First-principles data

Q: What does r2SCAN+rVV10 give for the reaction O-Sc(C5H5)2* + H2O → O-Sc(C5H5)(OH)* + CpH (co-reactant's ligand exchange; following O-H* + ScCp3 → O-Sc(C5H5)2* + CpH; the grafted Sc is bonded to one O and one OH of the surface) on α-cristobalite SiO2(101) with 4.9 single silanols per nm² (1.63 nm² cell)?
A: The calculated thin-slab band gap with surface states for the starting surface is 3.55 eV and the calculated transition-state bandgap of the thin slab with surface states included is 3.70 eV.

Q: What does RPBE//rev-vdW-DF2 give for SiHCl3* → SiCl3* + H* on NiSi2(111), Si-terminated, 7.8 CO nm⁻² precoverage (A = 1.15 nm²) (remark: the layer has a lower arrangement that the search missed; counts from the reactant's rearranged layer; the top may be too high, as its layer is in a higher form than the reactant's; the layer is metastable; only an estimate, as no saddle converged; it binds differently on the clean surface)?
A: The TS energy shift, covered minus clean surface, gas-referenced is 0.34 eV.

Task: estimate the r2SCAN meta-GGA result for vacancy-mediated migration of Pt in hexagonal NbSi2 (space group P6_222) (Si-substitutional, in a pair with V_Si, rich limits at Δμi = 0 or zero vacancy formation energy, whichever is reached first, without other compounds) (remark: this method missed its lab check; diffusion in real samples may be far faster).
Answer: Q with thermal equilibrium vacancies (Nb-rich limit) 2.19 eV and Q with thermal equilibrium vacancies (Si-rich limit) 2.99 eV

Q: What does PBEsol on r2SCAN+rVV10 geometries give for In-substituted rutile TiO2 with interstitial hydrogen (16-f.u. supercell, 1 In_Ti, 1 H_i) (lowest-energy config. found, stress = 0, SG P1, ideal rutile axes, a ≤ b) (remark: not checked against measurements; the rutile cell can't hold a distortion that may lower it)?
A: The average Born effective charge of Ti along the a axis is 5.95 e, the mean Born effective charge Z*bb of Ti is 6.04 e, the average c-axis Born charge of titanium is 7.35 e, the average Born effective charge of In along the a axis is 3.88 e, the mean Born effective charge Z*bb of In is 3.94 e and the average c-axis Born charge of indium is 3.92 e.

Task: estimate the r2SCAN on r2SCAN+rVV10 geometries result for one H2 molecule in Y2Si2O7 glass (most stable site in a single supercell, center 2.57 Å from the nearest unperturbed host atom, shortest guest–host distance d(H–O) = 2.24 Å) (remark: not checked against measurements; a learned potential made the glass).
Answer: E(host + dissolved gas) − E(host) − E(free gas) 0.03 eV

Task: estimate the LAK on r2SCAN geometries result for a Zn atom (bonded to 4 O; 3.77 Å from the defect) at an O vacancy (charge 0; the missing O was bonded to 2 In and 1 Ga; nearest metals In at 1.6 Å, Ga at 1.7 Å, In at 2.4 Å, Zn at 3.3 Å and In at 3.6 Å) in amorphous 5:1:6 indium-gallium-zinc oxide (remark: such values missed their lab check; a learned potential made the glass; it may ionize in a larger cell).
Answer: C_Q (e²qQ/h) of ⁶⁷Zn -22.6 MHz

Q: What does B2GP-PLYP-D3(BJ)//ωB97X-D3(BJ) give for the gas-phase dissociative ionization e⁻ + Cu(acac)(py) → Cu(py)⁺ + acac + 2 e⁻ (acac: acetylacetonato, py: pyridine) (remark: not checked against measurements)?
A: The thermodynamic energy threshold E_thr at 0 K is 9.70 eV.

Q: What does PBEsol on r2SCAN geometries give for interstitial F (0.6 Å outside the electrode's outer plane; nearest its centre are F at 0.0 Å, Ti at 2.0 Å and Ti at 2.1 Å) in a stack of TiN(001)/m-HfO2(010)/TiN(001) (+7.5 O/nm²) (remark: atoms' shifts narrowly missed their lab check; one small model of the interface; includes a wider rearrangement of the stack; atoms move off their sites)?
A: The initial-state contribution to the defect-induced O 1s binding-energy shift ΔEB of an individual atom 2.5 Å from the defect center (algebraically higher of 2 distinct shifts at that distance) is -0.04 eV, the defect-induced initial-state ΔEB(O 1s) for one atom at a distance of 2.6 Å from the defect center is -0.02 eV, the defect-induced initial-state ΔEB(Hf 4f) for one atom at a distance of 2.7 Å from the defect center is 0.26 eV, the defect-induced initial-state ΔEB(O 1s) for one atom at a distance of 2.9 Å from the defect center is -0.01 eV, the defect-induced initial-state ΔEB(N 1s) for one atom at a distance of 3.0 Å from the defect center is -0.26 eV and the defect-induced initial-state ΔEB(Ti 2p) for one atom at a distance of 3.0 Å from the defect center is 0.02 eV.

Task: estimate the LAK ΔSCF on r2SCAN geometries result for an O atom (neighbours Ga at 1.81 Å (which has 4 O), Ga at 1.89 Å (5 O), Ga at 1.94 Å (5 O)) in Ga2O3 in the amorphous phase (no defects, quench #5) (remark: not checked against measurements; a learned potential made the glass).
Answer: O 1s core-level binding energy shift relative to the O average in the defect-free film -0.73 eV

Q: What does RPBE give for Sb at the coincidence interface of Mo(110) with bcc Ta(110) (one solute atom per 0.63 nm², matched at 9:8 surface cells, rotated by 19.5°, Ta strained by 1.1% and 1.1%) (remark: not checked against measurements; an idealized interface, with no sites tried inside the Ta; an atom of the conductor has entered the other material)?
A: The segregation energy at the preferred site with respect to the substitutional position in bulk Mo (negative = exothermic) is -0.28 eV.

Q: What does r2SCAN+rVV10 give for a surface Zr atom (bonded to 6 O, and to C of the adsorbate; 1.1 Å below the adsorbate-free surface's top heavy atom) beside intact adsorbed CO on bare monoclinic ZrO2(-111) (coverage 0.75 per nm²)?
A: The shortest Zr–O bond length is 2.06 angstrom, the max. Zr-O bond distance is 2.28 angstrom and the Zr–C bond length to the adsorbate is 2.56 angstrom.

Task: estimate the harmonic transition-state theory on rev-vdW-DF2 result for the surface step SiCl3OC(CH3)(CHC(CH3)(O))* → Cl* + SiCl2OC(CH3)(CHC(CH3)(O))* on Sc/Si-terminated ScSi (010) (cell setting c < a < b) (remark: this method missed its lab check on barriers; it probably has a faster way to split).
Answer: log10 of the backward rate constant in site⁻¹ s⁻¹ at 300 °C and unit coverages -9.0 and log10 of the reactive sticking probability at 300 °C 0.0